Simulation summary

When the reaction O-H* + WCl5 → O-WCl4* + HCl at a full inhibitor layer of (dimethylamino)trimethylsilane (bound by SiMe3(NMe2) + H* → SiC3H9* + C2H7N; 2.8 per nm²), less one molecule per cell, on non-crystalline SiO2 with 4.1 surface OH groups per square nanometer (slab cell with a surface area of 1.45 nm²) is calculated with r2SCAN+rVV10 (remark: not checked against measurements; from a constrained structure, not a true saddle; one patch of a glass that a learned potential made; the slab has a lower form), the energy of the transition state with respect to the separated reactants is -0.20 eV, the activation energy Ea referenced to the adsorbed state is 0.67 eV and the increase in TS energy caused by the inhibitor, relative to the uninhibited surface, each at its best site is 0.35 eV.

We ran r2SCAN+rVV10 on polar orthorhombic (Pca21) HfO2 with Sn on 6.25% of the cation sites and uncompensated vacancies on 1.56% of the O sites (stress-free, one quasi-random Hf30Sn2O63 cell, uniform polarization reversal with oxygen crossing the cation planes, through Pbcm) (remark: this method missed its lab check; real films switch at far lower fields) and found that its theoretical intrinsic coercivity from the steepest slope of the polarization-reversal path, forward is 15.8 MV/cm and its intrinsic coercive field from the maximum slope of the switching path, backward is 16.5 MV/cm.

When (cyclopentadienyl)tris(dimethylamido)hafnium adsorbed on a full inhibitor layer of butanal (bound by butanal → C4H8O*; 0.9 per nm²) on amorphous Si3N4 with 4.3 NH2 and 4.3 NH per 100 Å² of surface (slab cell with a surface area of 1.16 nm²) is calculated with rev-vdW-DF2//r2SCAN+rVV10 (remark: not checked against measurements; one patch of a glass that a learned potential made; the slab has a lower form), the energy of molecular adsorption, with negative values meaning bound is -0.98 eV.

We ran LAK ΔSCF on r2SCAN geometries on a Hf atom (bonded to 6 O at 2.01 to 2.36 Å and 1 Ru at 2.86 Å; 2.7 Å into the amorphous HfO2 from the electrode's outer plane) in a stack of metal-insulator-metal structure with Ru(0001) electrodes and an amorphous HfO2 dielectric (remark: atoms' shifts narrowly missed their lab check; one small model of the interface; the stack has a lower, rebuilt form; the oxide's binding energies are probably too high) and found that its offset of the solid's Fermi-referenced Hf 4f binding energy from the vacuum-referenced Hf 4f ionization energy of gaseous HfF4 is -9.14 eV.

We ran transition-state theory with Eckart tunneling on CCSD(T)//ωB97X-D3(BJ) on the gas-phase ligand exchange SiH(CH3)3 + BH3 → SiH2(CH3)2 + BH2CH3 (remark: not checked against measurements) and found that its log10 of the high-pressure-limit rate constant (cm³ molecule⁻¹ s⁻¹) at 100 °C is -22.0, its log10 of the high-pressure-limit rate constant (cm³ molecule⁻¹ s⁻¹) at 200 °C is -20.2, its log10 of the high-pressure-limit rate constant (cm³ molecule⁻¹ s⁻¹) at 300 °C is -19.1 and its log10 of the high-pressure-limit rate constant (cm³ molecule⁻¹ s⁻¹) at 400 °C is -18.2.

We ran ωB97X-D3(BJ) on the transition state of the gas-phase protolysis Ir(EtCp)(cod) + HI → Ir(cod)I + EtCpH (singlet path; EtCpH: 1-ethylcyclopentadiene, cod: 1,5-cyclooctadiene) and found that its r_Ir–C (breaking bond) is 2.20 Å, its Ir–C Mayer BO (bond being broken) is 1.85, its r_H–I (breaking bond) is 2.41 Å, its H–I Mayer BO (bond being broken) is 0.27, its r(Ir–I) for the bond being formed is 4.03 Å and its Mayer bond order between the bond-forming Ir and I atoms is 0.10.

We ran LDA on rescaled PBEsol geometries on the Ni solute atom at the (111) surface of Rh in No. 225 (substitutional Ni in the topmost Rh layer at the base of a close-packed step (type B, triangular microfacet), Ni–Ni spacing 8.0 Å along the step, unreconstructed vicinal (332) with 12.3 Å terraces) and found that its μ(Ni) is 0.0 Bohr magnetons.

We ran B2GP-PLYP-D3(BJ)//ωB97X-D3(BJ) on electron-impact ionization of GaH3(PH3)(g) with fragmentation (ion: GaH3⁺ as weakly associated fragments, neutral: PH3, outgoing electrons: 2) (remark: not checked against measurements) and found that its thermodynamic threshold energy at 0 K is 10.65 eV.

We ran LDA on wurtzite AlN with Y on 4.17% of the cation sites (stress-free, one quasi-random Al46Y2N48 cell) (remark: the same calculation in HSE06 missed its lab check) and found that its calculated VBM–CBM gap (counting any defect levels) is 4.14 eV.

We ran B2GP-PLYP-D3(BJ)//ωB97X-D3(BJ) on the gas-phase dissociation ScMe3 → ScMe2 + CH3 (remark: not checked against measurements) and found that its bond strength (BDE, 0 K) is 2.87 eV.

When cyclo[CH2CH2CH2CH2CH2CH2] on the (111) face of C54 TiSi2, Si-terminated is calculated with optB88-vdW//rev-vdW-DF2 (remark: the same calculation in rev-vdW-DF2 missed its lab check on binding energies), the adsorption free energy in the harmonic approximation at 200 °C and 10 Pa is 0.56 eV, the adsorption free energy in the harmonic approximation at 300 °C and 10 Pa is 0.78 eV and the adsorption free energy in the harmonic approximation at 400 °C and 10 Pa is 0.99 eV.

We ran r2SCAN+rVV10 on the reaction ZrBr* + 3 F* → Zr vacancy + ZrF3Br(g) at a top Zr atom (originally bonded to 6 F) on β-ZrF4 (100) surface (A = 1.54 nm² per surface cell) (remark: not checked against measurements) and found that its desorption energy of the volatile etch product is 3.39 eV.

We ran B2GP-PLYP-D3(BJ)//ωB97X-D3(BJ) on gaseous ZrCl4(PH3) (name: tetrachloro(phosphine)zirconium) (remark: not checked against measurements) and found that its ionisation energy (vertical) is 10.40 eV, its adiabatic ionisation potential (AIP) is 9.65 eV, its vertical EA is 0.93 eV, its adiabatic electron affinity (EA_a) is 1.41 eV and its first VDE of the corresponding monoanion is 1.82 eV.

When the reaction Ge2H6(g) + H* → GeH3* + GeH4(g) (exchange with a surface group; the molecule's Ge atom gives one of its own H atoms to the leaving group, and takes the surface's) at a surface Ge atom on (110) face of germanium capped with hydrogen atoms (lateral cell area of 1.36 nm²) is calculated with RPBE//r2SCAN+rVV10 (remark: not checked against measurements), the Ea (relative to the adsorbed state) is 1.40 eV, the ETS − E(separated reactants) is 1.56 eV, the activation energy of the reverse reaction starting from the adsorbed products is 1.41 eV and the overall reaction barrier, maximum energy rise from any state to a subsequent state, including product desorption is 1.56 eV.

When the reaction WHOF3* + H* → WOF3* + H2* on the W(110) surface is calculated with optB88-vdW//rev-vdW-DF2 (remark: this method puts whole depositions too far uphill), the reaction energy with each species adsorbed separately is 0.05 eV.

When decomposition of adsorbed SiClN(CH3)2 to adsorbed N(CH3)2 and adsorbed SiCl on Co/Si-terminated CoSi(100) is calculated with optB88-vdW//rev-vdW-DF2 (remark: the same calculation in rev-vdW-DF2 missed its lab check), the activation energy from the adsorbed reactant is 0.81 eV.

We ran rev-vdW-DF2 on an adlayer of Cp on Al-terminated γ-TiAl(110) (1.37 nm² cell) (remark: the surface itself rearranges) and found that its work function of the adsorbate-covered surface at 5.1 per nm² is 4.38 eV and its adsorbate Bader charge, averaged over the adlayer, at 5.1 adsorbates/nm² is -1.10 e.

We ran optB88-vdW//r2SCAN+rVV10 on the reaction O-H* + HfI4 → O-HfI3* + HI at a full inhibitor layer of (dimethylamino)trimethylsilane (bound by SiMe3(NMe2) + H* → SiC3H9* + C2H7N; 2.5 per nm²) on non-crystalline HfO2 with 6.7 surface OH groups per square nanometer (slab cell with a surface area of 1.19 nm²) (remark: not checked against measurements; one patch of a glass that a learned potential made) and found that its energy of the transition state with respect to the separated reactants is 0.53 eV, its activation energy Ea referenced to the adsorbed state is 1.44 eV, its increase in TS energy caused by the inhibitor, relative to the uninhibited surface, each at its best site is 2.50 eV, its reaction energy from the separated reactants to the adsorbed products is -0.98 eV and its ΔE, separated reactants → separated products is -0.56 eV.

We ran harmonic transition-state theory on rev-vdW-DF2 on CH3NH2(a) → CH3(a) + NH2(a) on the molybdenum (321) surface (remark: this method missed its lab check on barriers) and found that its log10 k_fwd (s⁻¹) at 200 °C is 2.6, its log10 k_fwd (s⁻¹) at 300 °C is 4.5, its log10 k_fwd (s⁻¹) at 400 °C is 5.8, its log10 kb (s⁻¹ per site, unit coverages) at 300 °C is -11.8 and its log10 γ at 300 °C, γ = reaction probability per gas-surface collision is -0.5.

When HfCl4 adsorbed on a full inhibitor layer of acetylacetone (enol) (bound by Hacac + OH* → C5H7O2* + H2O; 3.1 per nm²), less one molecule per cell, on amorphous Ta2O5 with 4.7 OH per nm² (1.27 nm² cell) is calculated with transition-state theory on optB88-vdW//r2SCAN+rVV10 (remark: not checked against measurements; one patch of a glass that a learned potential made; the slab has a lower form; with estimated vibrations), the Arrhenius activation energy for molecular desorption (250 °C) is 2.52 eV, the base-10 logarithm of the rate constant for desorption of the intact molecule in s⁻¹ at 150 °C is -12.5, the base-10 logarithm of the rate constant for desorption of the intact molecule in s⁻¹ at 250 °C is -6.8 and the base-10 logarithm of the rate constant for desorption of the intact molecule in s⁻¹ at 350 °C is -2.9.

When the aqueous cleavage of the Si-O bond of Si(OSi(OH)3)(OH)2-OSi(OH)3 (a cluster model of SiO2) by OH⁻ (with 3 extra explicit water molecules and 1 M etchant, via an associative route) is calculated with ωB97M-V/C-PCM//B3LYP-D4 (remark: this method missed its lab check), the activation free energy at 25 °C (largest rise from the reactants or any earlier minimum) is 49.4 kJ/mol and the common logarithm of the transition-state theory (TST) rate per bond per second in 1 molar etchant at 25 °C is 4.1.

When an isolated 2.34 nm thick (110) slab of Ta in No. 229 (10 atomic layers thick, [001] transport direction, T = 300 K) is calculated with PBEsol + non-self-consistent spin-orbit coupling on rescaled r2SCAN geometries (remark: not checked against measurements), the ballistic conductance per unit width at E − EF = -0.2 eV is 55.4 G₀/nm, the ballistic conductance per unit width at E − EF = -0.1 eV is 53.4 G₀/nm, the ballistic conductance per unit width at E − EF = +0.1 eV is 47.1 G₀/nm and the ballistic conductance per unit width at E − EF = +0.2 eV is 44.0 G₀/nm.

When the 180° domain wall parallel to (31-40) in GaN (wurtzite, P6_3mc) (IDB* with kinks 3.5 u.c. apart, migration step = shift of the existing kinks, +4% biaxial strain ⊥ c) is calculated with r2SCAN+rVV10, the d_mean(Ga) inside a domain is 1.985 Å, the average bond length of Ga at the domain wall is 1.982 Å and the mean bond length lav of Ga at the top of the barrier to domain-wall motion is 1.987 Å.

When a surface Cu atom (bonded to 9 Cu, and to P of the adsorbate; 0.1 Å above the adsorbate-free surface's top heavy atom) beside intact adsorbed PCl3 on bare Cu(111) (coverage 1.14 per nm²) is calculated with r2SCAN on r2SCAN+rVV10 geometries (remark: at best metastable, as a reacted form is lower), the ground-state Bader charge of Cu is -0.02 e and the Bader charge of Cu with the core hole (hole charge included) is 0.47 e.